DFT results

r²SCAN run on tetragonal Sr₂Au₃InAl₄ in P4̄m2, No. 115 finished: resistivity times mean free path along worst axis = 30.6 ×10⁻¹⁶ Ω m²
r²SCAN run on trigonal BiMgIrO₆ in P3̄1c, No. 163 finished: elastic constant (C11) = 260 GPa, elastic constant (C12) = 110 GPa, elastic constant (C13) = 71.5 GPa, elastic constant (C33) = 129 GPa, elastic constant (C44) = 60.2 GPa, elastic constant (C15) = -15.0 GPa
r²SCAN run on orthorhombic Ca₂AlF₇ in Pnma, No. 62 finished: electron density of states mass = 0.61 m_e, effective density of conduction states at 300 K = 1.2e+19 per cm³, distance to the next conduction band = 1.01 eV, hole mass = 16 m_e, hole density of states mass = 16 m_e, effective density of valence states at 300 K = 1.7e+21 per cm³
r²SCAN+rVV10 run on C15H18N4 in P-1 finished: energy of formation = -0.05 eV per atom
r²SCAN+U run on MnVF6 in P-1 finished: Curie temperature = 61 K, mean field temperature = 89 K, Curie Weiss temperature = 27 K, magnon bandwidth = 60 meV, spin wave stiffness = 33 meV Å², exchange stiffness = 0.74 pJ/m
r²SCAN+rVV10 run on Y2ZnTe in Cmcm finished: electrons per atom (filled shells, Y 4d) = 2.3, band centre from the Fermi level (filled shells, Y 4d) = -2.05 eV, electrons per atom (filled shells, Zn 3d) = 9.9, band centre from the Fermi level (filled shells, Zn 3d) = -7.04 eV, electrons per atom (filled shells, Te 5s) = 1.6, band centre from the Fermi level (filled shells, Te 5s) = -12.35 eV
r²SCAN+rVV10 run on BiTh4Te3 in P4/mmm finished: states at Fermi level with spin-orbit coupling = 0.55 per eV per atom
r²SCAN run on tetragonal NiRuIn₂ in P4/mmm, No. 123 finished: electrons per atom (filled shells, In 5p) = 2.1, band centre from the Fermi level (filled shells, In 5p) = -4.20 eV
r²SCAN run on monoclinic NiZr₄S₈ in C2/m, No. 12 finished: mean Bader basin volume (Ni) = 11.1 Å³, mean Bader basin volume (Zr) = 12.5 Å³, mean Bader basin volume (S) = 25.5 Å³
r²SCAN run on monoclinic Y₂MgHfO₆ in P2₁/c, No. 14 finished: calculated band gap = 5.32 eV
r²SCAN+U run on tetragonal Rb₂NaFeOF₅ in I4mm, No. 107 finished: field gradient Vzz (Rb) = -0.83 ×10²¹ V/m², field gradient's asymmetry (Rb) = 0.16, quadrupole coupling size (Rb) = 2.68 MHz, highest NQR line (Rb) = 1.34 MHz, field gradient Vzz (Na) = 0.43 ×10²¹ V/m², field gradient's asymmetry (Na) = 0.00
r²SCAN+rVV10 run on Ba2Rh2SnSi in P4mm finished: net moment = 0.13 μB per atom